Formula  Space group  System  Method  Remark  Result
Y2BiO2  I4/mmm  Al substituting for Bi, 1 in 5  HSE06  -  N(E) within ~0.4 eV of EF 0.191 states/eV per atom
Ag3 Ba1 Sb2  P1̄  -  r²SCAN+D3(BJ)  -  N(E) within ~0.4 eV of EF 0.212 states/eV per atom
Mn4CrSe8  R-3m  -  LDA  -  N(E) within ~0.4 eV of EF 0.493 states/eV per atom; spin polarization around the Fermi energy 27.67 %; largest atomic spin magnetic moment 4.413 Bohr magnetons
ordered InP₀.₂₅Sb₀.₇₅  R3m  neutral Sb self-interstitial (Sbᵢ), 32-atom supercell  TM  doubtful: a label or description may not fit the structure that was computed  N(E) within ~0.4 eV of EF 0.126 states/eV per atom
Hf1 Mo2 N2 Ti1  Pm  neutral vacancy on the Hf sublattice (V_Hf), 24-atom supercell  PBEsol  -  N(E) within ~0.4 eV of EF 0.442 states/eV per atom
Ca2 In9 La1  P4/mmm  Mg substitutional on Ca (Mg_Ca), on 1 of 4 sublattice sites  HSE06  -  N(E) within ~0.4 eV of EF 0.419 states/eV per atom
Al3 Cu2 Ni1 Sc1 Y2  Amm2  -  PBEsol  -  N(E) within ~0.4 eV of EF 0.738 states/eV per atom
Cr2AgS4  I41/amd  -  PBEsol  -  N(E) within ~0.4 eV of EF 0.445 states/eV per atom; spin polarization around the Fermi energy 79.96 %; largest atomic spin magnetic moment 2.578 Bohr magnetons
Rh3 W1  P6₃/mmc  Sn substitutional on W (Sn_W), 25% Sn doping  PBEsol  -  N(E) within ~0.4 eV of EF 0.740 states/eV per atom
Ga2 Ir3 Zn1  P4/mmm  Cd substitutional on Zn (Cd_Zn), on 1 of 4 sublattice sites  r²SCAN  -  N(E) within ~0.4 eV of EF 0.193 states/eV per atom
Fe3Pd2Ni2  P-1  -  r²SCAN  -  N(E) within ~0.4 eV of EF 0.757 states/eV per atom; spin polarization around the Fermi energy -65.72 %; largest atomic spin magnetic moment 3.149 Bohr magnetons
Mo1 Pd1 Ti2  P4/mmm  Re substitutional on Mo (Re_Mo), on 1 of 8 sublattice sites  r²SCAN  -  N(E) within ~0.4 eV of EF 0.678 states/eV per atom
Ga2 Hf5 N3  R3̄m  neutral vacancy on the Ga sublattice (V_Ga), 40-atom supercell  PBEsol  -  N(E) within ~0.4 eV of EF 0.424 states/eV per atom
Ca1 Ir1 Pt1 Si2  P4/nmm  neutral vacancy on the Ca sublattice (V_Ca), 30-atom supercell  rMS-RPBEl  -  N(E) within ~0.4 eV of EF 0.377 states/eV per atom
Co1 Hf2 Ni1 Si2  R3m  neutral vacancy on the Co sublattice (V_Co), 24-atom supercell  r²SCAN+rVV10  -  N(E) within ~0.4 eV of EF 0.621 states/eV per atom; spin polarization around the Fermi energy -27.67 %; net spin magnetic moment per cell 2.081 Bohr magnetons; largest atomic spin magnetic moment 0.540 Bohr magnetons
Au1 Ge1 Sr1 Zn2  Fmm2  -  rev-vdW-DF2+U  -  N(E) within ~0.4 eV of EF 0.317 states/eV per atom
Hf3 Rh1 Sb2 Zr3  P31m  Sc substitutional on Hf (Sc_Hf), on 1 of 9 sublattice sites  SCAN+rVV10  -  N(E) within ~0.4 eV of EF 0.752 states/eV per atom
Ag2 Li2 P2 Sr1  R3̄m  Si substitutional on P (Si_P), on 1 of 8 sublattice sites  r²SCAN+SOC  -  N(E) within ~0.4 eV of EF 0.124 states/eV per atom
Ta1 W4  I4/m  -  HSE12  -  N(E) within ~0.4 eV of EF 0.287 states/eV per atom
C1 Co1 La2 Pd1  P4/mmm  Zn substitutional on Pd (Zn_Pd), on 1 of 6 sublattice sites  LDA  -  N(E) within ~0.4 eV of EF 0.592 states/eV per atom
TaSi2  P3212  Ir substituting for Si, 1 in 18  r²SCAN+SOC  -  N(E) within ~0.4 eV of EF 0.328 states/eV per atom
L12 TiCo₃  Pm3̄m  -  PBEsol  -  N(E) within ~0.4 eV of EF 1.354 states/eV per atom
C15 TiCo₂  Fd3̄m  -  HISS  -  N(E) within ~0.4 eV of EF 0.827 states/eV per atom
ScHfPd4Ga2  P-6m2  neutral Ga vacancy, 32-atom cell  HSE06  -  N(E) within ~0.4 eV of EF 0.436 states/eV per atom
Ga3Bi  P4mm  -  LDA  -  N(E) within ~0.4 eV of EF 0.452 states/eV per atom
Ti2 V5 W5  P3m1  Mn substitutional on vanadium (Mn_V) (next to 2 Ti, 3 V and 9 W), on 1 of 15 sublattice sites  HSE06  -  N(E) within ~0.4 eV of EF 0.857 states/eV per atom
O12 W4 Zr1  I4/mmm  Mo substitutional on W (Mo_W), on 1 of 8 sublattice sites  r²SCAN  -  N(E) within ~0.4 eV of EF 0.276 states/eV per atom
Yb3Pt4  R-3  -  r²SCAN  doubtful: the average over energy may be far from the value at the Fermi level itself, and can even change the other way  N(E) within ~0.4 eV of EF 6.546 states/eV per atom
Au3Cu2  R-3m  -  optB88-vdW  -  N(E) within ~0.4 eV of EF 0.305 states/eV per atom
Ag2 Cu3 Ni1 Sn2  Pm  neutral Cu-on-Ag antisite (Cu_Ag) (next to 2 Ag, 6 Cu and 4 Sn), 32-atom supercell  r²SCAN+rVV10  -  N(E) within ~0.4 eV of EF 0.351 states/eV per atom
La3 Sc1 Sn12  P4/mmm  neutral N interstitial defect (Nᵢ), 32-atom supercell  PBEsol  doubtful  N(E) within ~0.4 eV of EF 0.531 states/eV per atom
La3Y2ScTe6  C2/m  neutral Y vacancy, 36-atom cell  PBEsol  -  N(E) within ~0.4 eV of EF 0.622 states/eV per atom